1. SrHfNi2Sb2 (space group R3m, No. 160): MACE-MPA-0 (machine-learned potential) Hill-averaged shear modulus G_H 37.74 GPa, isotropic Young's modulus in the Voigt–Reuss–Hill (VRH) scheme 94.65 GPa, elastic stiffness coefficient c11 136.7 GPa, elastic stiffness coefficient c12 48.05 GPa, elastic stiffness coefficient c13 40.01 GPa, elastic stiffness coefficient c33 75.28 GPa
2. In2Ga3P5 (space group R3m): PET-OMat-S (machine-learned potential) Hill-averaged shear modulus G_H 38.88 GPa, isotropic Young's modulus in the Voigt–Reuss–Hill (VRH) scheme 97.61 GPa, elastic stiffness coefficient c11 122.0 GPa, elastic stiffness coefficient c12 39.01 GPa, elastic stiffness coefficient c13 33.59 GPa, elastic stiffness coefficient c33 142.2 GPa
3. LuIn3 (space group Pm-3m, No. 221), fixed LaIn3 cell: PET-OMAD-S (machine-learned potential) Hill-averaged shear modulus G_H 12.62 GPa, isotropic Young's modulus in the Voigt–Reuss–Hill (VRH) scheme 33.87 GPa, elastic stiffness coefficient c11 51.00 GPa, elastic stiffness coefficient c12 27.94 GPa, elastic stiffness coefficient c44 13.41 GPa, Poisson's ratio (Voigt–Reuss–Hill average) 0.342
4. FeS2 (space group Pnnm, No. 58), fixed FeSe2 cell: PET-MAD-S 1.6 (machine-learned potential) Hill-averaged shear modulus G_H 69.67 GPa, isotropic Young's modulus in the Voigt–Reuss–Hill (VRH) scheme 145.5 GPa, Poisson's ratio (Voigt–Reuss–Hill average) 0.044, aggregate compressional wave velocity V_P 6.034 km s⁻¹, polycrystalline transverse sound velocity 4.166 km s⁻¹, θ_D from the mean sound velocity 529.6 K; vs experiment: unstrained FeS2 (Pa-3): Debye temperature 645 K (from Debye-type fit to thermal expansion); unstrained FeS2 (pyrite, Pa-3): shear modulus 125.8 GPa, Young's modulus 286.8 GPa (298 K, average value), Poisson's ratio 0.15 (isotropic polycrystalline average), longitudinal speed of sound 8000 m/s (average velocity for the mineral), transverse speed of sound 5.45 km/s
5. Sn3Ge3N8 (space group R-3m): MACE-MPA-0 (machine-learned potential) Hill-averaged shear modulus G_H 102.0 GPa, isotropic Young's modulus in the Voigt–Reuss–Hill (VRH) scheme 257.3 GPa, elastic stiffness coefficient c11 320.7 GPa, elastic stiffness coefficient c12 106.8 GPa, elastic stiffness coefficient c13 104.7 GPa, elastic stiffness coefficient c33 349.8 GPa
6. face-centered cubic Pd: CHGNet 0.3.0 (machine-learned potential) Hill-averaged shear modulus G_H 30.65 GPa, isotropic Young's modulus in the Voigt–Reuss–Hill (VRH) scheme 86.48 GPa, elastic stiffness coefficient c11 183.0 GPa, elastic stiffness coefficient c12 150.3 GPa, elastic stiffness coefficient c44 46.63 GPa, Poisson's ratio (Voigt–Reuss–Hill average) 0.411; vs experiment: shear modulus 44 GPa (fcc), Young's modulus 123 GPa (polycrystal, 293 K), C11 224 GPa (single crystal, 298 K), C12 176 GPa (fcc, 298 K), C44 71.73 GPa (cubic, single crystal, 300 K), Poisson's ratio 0.375
7. cubic CaF2: PBEsol+D3(BJ) Hill-averaged shear modulus G_H 44.78 GPa, isotropic Young's modulus in the Voigt–Reuss–Hill (VRH) scheme 116.3 GPa, elastic stiffness coefficient c11 174.7 GPa, elastic stiffness coefficient c12 56.61 GPa, elastic stiffness coefficient c44 37.18 GPa; vs experiment: shear modulus 42.5 GPa (fluorite), Young's modulus 99 GPa (polycrystal, Irtran 3), C11 164 GPa (cubic, single crystal, 298 K), C12 43.98 GPa (single crystal, 298 K), C44 33.9 GPa (293 K)
8. LaNiCdSi (space group Cmmm, No. 65): SevenNet-0 (machine-learned potential) Hill-averaged shear modulus G_H 24.03 GPa, isotropic Young's modulus in the Voigt–Reuss–Hill (VRH) scheme 65.33 GPa
9. Tl2ClBr (space group Imma, No. 74): PET-OMAD-S (machine-learned potential) Hill-averaged shear modulus G_H 6.63 GPa, isotropic Young's modulus in the Voigt–Reuss–Hill (VRH) scheme 18.04 GPa, maximum zone-centre vibrational frequency of the computational cell 128.3 cm⁻¹, energy relative to the ordered R-3m structure 3.126 meV atom⁻¹
10. V2O3 (space group R-3m, No. 166): PET-OMAD-S (machine-learned potential) Hill-averaged shear modulus G_H 23.20 GPa, isotropic Young's modulus in the Voigt–Reuss–Hill (VRH) scheme 63.49 GPa, elastic stiffness coefficient c11 242.8 GPa, elastic stiffness coefficient c12 190.0 GPa, elastic stiffness coefficient c13 47.61 GPa, elastic stiffness coefficient c33 39.63 GPa; vs experiment: V2O3 (α-Al2O3 type (trigonal), R-3c): shear modulus 81.2 GPa (single crystal, 298 K, Hill average, ultrasonic pulse)
11. PtNiGeSi (space group Pmn21, No. 31): MACE-MPA-0 (machine-learned potential) Hill-averaged shear modulus G_H 55.80 GPa, isotropic Young's modulus in the Voigt–Reuss–Hill (VRH) scheme 149.0 GPa
12. InAlO3 (space group R32, No. 155): MACE-MPA-0+D3(BJ) (machine-learned potential) Hill-averaged shear modulus G_H 89.65 GPa, isotropic Young's modulus in the Voigt–Reuss–Hill (VRH) scheme 233.1 GPa, elastic stiffness coefficient c11 345.8 GPa, elastic stiffness coefficient c12 163.9 GPa, elastic stiffness coefficient c13 116.6 GPa, elastic stiffness coefficient c33 283.3 GPa
13. BaInAs (space group P3m1, No. 156): SevenNet-0+D3(BJ) (machine-learned potential) Hill-averaged shear modulus G_H 8.21 GPa, isotropic Young's modulus in the Voigt–Reuss–Hill (VRH) scheme 22.84 GPa, elastic stiffness coefficient c11 45.25 GPa, elastic stiffness coefficient c12 28.80 GPa, elastic stiffness coefficient c13 30.48 GPa, elastic stiffness coefficient c33 43.86 GPa
14. TiNbN2 (space group C2/m, No. 12): MACE-MPA-0 (machine-learned potential) Hill-averaged shear modulus G_H 131.1 GPa, isotropic Young's modulus in the Voigt–Reuss–Hill (VRH) scheme 340.5 GPa
15. Sn2GeSiO8 (space group P1, No. 1): SevenNet-l3i5 (machine-learned potential) Hill-averaged shear modulus G_H 106.3 GPa, isotropic Young's modulus in the Voigt–Reuss–Hill (VRH) scheme 268.2 GPa, maximum zone-centre vibrational frequency of the computational cell 807.0 cm⁻¹, energy relative to the ordered P2/m structure -8.491 meV atom⁻¹, Poisson's ratio (Voigt–Reuss–Hill average) 0.262, aggregate compressional wave velocity V_P 7.377 km s⁻¹
16. BaSnNb2O6 (space group P4/mmm, No. 123): MACE-MPA-0 (machine-learned potential) Hill-averaged shear modulus G_H 49.23 GPa, isotropic Young's modulus in the Voigt–Reuss–Hill (VRH) scheme 135.0 GPa, elastic stiffness coefficient c11 298.2 GPa, elastic stiffness coefficient c12 116.1 GPa, elastic stiffness coefficient c13 120.0 GPa, elastic stiffness coefficient c33 267.8 GPa
17. Hf3NbO8 (space group P4/mmm, No. 123): PBE Hill-averaged shear modulus G_H 104.6 GPa, isotropic Young's modulus in the Voigt–Reuss–Hill (VRH) scheme 275.4 GPa, elastic stiffness coefficient c11 385.2 GPa, elastic stiffness coefficient c12 252.9 GPa, elastic stiffness coefficient c13 114.6 GPa, elastic stiffness coefficient c33 510.4 GPa
18. AlCu2InO4 (space group P-3m1), on the lattice of ScCu2InO4: MACE-MPA-0 (machine-learned potential) Hill-averaged shear modulus G_H 30.99 GPa, isotropic Young's modulus in the Voigt–Reuss–Hill (VRH) scheme 82.90 GPa, elastic stiffness coefficient c11 106.7 GPa, elastic stiffness coefficient c12 65.91 GPa, elastic stiffness coefficient c13 48.55 GPa, elastic stiffness coefficient c33 267.1 GPa
19. Si2CO2 (space group I-4m2): MACE-MPA-0+D3(BJ) (machine-learned potential) (remark: doubtful: it relaxed to a cell whose proportions differ from the given one's by over 8%) Hill-averaged shear modulus G_H 35.93 GPa, isotropic Young's modulus in the Voigt–Reuss–Hill (VRH) scheme 93.37 GPa, elastic stiffness coefficient c11 306.0 GPa, elastic stiffness coefficient c12 -9.12 GPa, elastic stiffness coefficient c13 22.36 GPa, elastic stiffness coefficient c33 95.45 GPa
20. BaTiO3 (space group Pm-3m), on the lattice of SrTiO3: BLYP Hill-averaged shear modulus G_H 126.8 GPa, isotropic Young's modulus in the Voigt–Reuss–Hill (VRH) scheme 316.4 GPa, elastic stiffness coefficient c11 365.0 GPa, elastic stiffness coefficient c12 131.0 GPa, elastic stiffness coefficient c44 133.8 GPa; vs experiment: unstrained BaTiO3 (P4mm): shear modulus 38 GPa (ceramic, 298 K, about 99% dense, ultrasonic); unstrained BaTiO3 (cubic, Pm-3m): Young's modulus 120 GPa (ceramic, above Tc), C11 214 GPa, C12 140 GPa, C44 108 GPa (single crystal, paraelectric phase)
21. Ge3Si7 (space group R3m, No. 160): Tersoff (force field) Hill-averaged shear modulus G_H 53.84 GPa, isotropic Young's modulus in the Voigt–Reuss–Hill (VRH) scheme 134.8 GPa, elastic stiffness coefficient c11 172.6 GPa, elastic stiffness coefficient c12 55.42 GPa, elastic stiffness coefficient c13 44.80 GPa, elastic stiffness coefficient c33 180.7 GPa
22. MgHfO3 (space group C2/m, No. 12): MACE-MPA-0 (machine-learned potential) Hill-averaged shear modulus G_H 52.16 GPa, isotropic Young's modulus in the Voigt–Reuss–Hill (VRH) scheme 137.6 GPa, Poisson's ratio (Voigt–Reuss–Hill average) 0.319, aggregate compressional wave velocity V_P 5.500 km s⁻¹, polycrystalline transverse sound velocity 2.834 km s⁻¹, θ_D from the mean sound velocity 403.6 K
23. hexagonal-diamond Ge: PBEsol (remark: doubtful) Hill-averaged shear modulus G_H 47.41 GPa, isotropic Young's modulus in the Voigt–Reuss–Hill (VRH) scheme 115.3 GPa, elastic stiffness coefficient c11 141.9 GPa, elastic stiffness coefficient c12 39.99 GPa, elastic stiffness coefficient c13 23.83 GPa, elastic stiffness coefficient c33 149.7 GPa; vs experiment: Ge (Fd-3m): shear modulus 56.46 GPa, Young's modulus 131.6 GPa (isotropic aggregate from single-crystal data)
24. GeS (space group Fm-3m), on the lattice of GeSe: SevenNet-0 (machine-learned potential) Hill-averaged shear modulus G_H 38.70 GPa, isotropic Young's modulus in the Voigt–Reuss–Hill (VRH) scheme 83.83 GPa, elastic stiffness coefficient c11 122.8 GPa, elastic stiffness coefficient c12 -11.15 GPa, elastic stiffness coefficient c44 26.34 GPa, Poisson's ratio (Voigt–Reuss–Hill average) 0.083
25. PdAgSn8 (space group C222): PET-OMat-S (machine-learned potential) Hill-averaged shear modulus G_H 11.78 GPa, isotropic Young's modulus in the Voigt–Reuss–Hill (VRH) scheme 32.52 GPa
26. Ba2TiPbO6 (space group P4/mmm): MACE-MPA-0+D3(BJ) (machine-learned potential) Hill-averaged shear modulus G_H 78.09 GPa, isotropic Young's modulus in the Voigt–Reuss–Hill (VRH) scheme 197.4 GPa, elastic stiffness coefficient c11 248.6 GPa, elastic stiffness coefficient c12 87.23 GPa, elastic stiffness coefficient c13 85.62 GPa, elastic stiffness coefficient c33 239.9 GPa
27. SiSn (space group F-43m, No. 216): GFN1-xTB (tight binding) Hill-averaged shear modulus G_H 23.60 GPa, isotropic Young's modulus in the Voigt–Reuss–Hill (VRH) scheme 63.05 GPa, elastic stiffness coefficient c11 85.35 GPa, elastic stiffness coefficient c12 53.26 GPa, elastic stiffness coefficient c44 30.56 GPa, Poisson's ratio (Voigt–Reuss–Hill average) 0.336
28. Mn2Fe5Ni (space group Amm2, No. 38): MEAM (force field) Hill-averaged shear modulus G_H 71.77 GPa, isotropic Young's modulus in the Voigt–Reuss–Hill (VRH) scheme 187.4 GPa
29. In2GaPSb2 (space group Imm2, No. 44): PET-OMat-S (machine-learned potential) Hill-averaged shear modulus G_H 24.19 GPa, isotropic Young's modulus in the Voigt–Reuss–Hill (VRH) scheme 61.47 GPa, Poisson's ratio (Voigt–Reuss–Hill average) 0.271, empirically estimated Vickers hardness 3.653 GPa, aggregate compressional wave velocity V_P 3.853 km s⁻¹, polycrystalline transverse sound velocity 2.161 km s⁻¹
30. AuCdSn2 (space group P-3m1, No. 164): PET-OMat-S (machine-learned potential) Hill-averaged shear modulus G_H 10.36 GPa, isotropic Young's modulus in the Voigt–Reuss–Hill (VRH) scheme 28.67 GPa, elastic stiffness coefficient c11 57.70 GPa, elastic stiffness coefficient c12 36.33 GPa, elastic stiffness coefficient c13 26.95 GPa, elastic stiffness coefficient c33 72.46 GPa
31. Y2Sc2AlN5 (space group R3m): PET-OMAD-S (machine-learned potential) Hill-averaged shear modulus G_H 123.7 GPa, isotropic Young's modulus in the Voigt–Reuss–Hill (VRH) scheme 304.4 GPa, elastic stiffness coefficient c11 355.7 GPa, elastic stiffness coefficient c12 117.8 GPa, elastic stiffness coefficient c13 89.04 GPa, elastic stiffness coefficient c33 392.9 GPa
32. TaNbVN3 (space group P-6m2, No. 187), ordered, space group P-6m2, 14% unlike pairs: PET-MAD-S 1.6 (machine-learned potential) Hill-averaged shear modulus G_H 228.8 GPa, isotropic Young's modulus in the Voigt–Reuss–Hill (VRH) scheme 543.0 GPa, maximum zone-centre vibrational frequency of the computational cell 750.0 cm⁻¹, energy relative to the ordered P3m1 structure -1.183 meV atom⁻¹, Poisson's ratio (Voigt–Reuss–Hill average) 0.186, aggregate compressional wave velocity V_P 7.697 km s⁻¹